We ran HSE06 on a (10-10)-oriented surface of Co2NiSi3 (P-3m1, #164) (film thickness 13.5 Å) and found that its electron work function is 5.03 eV.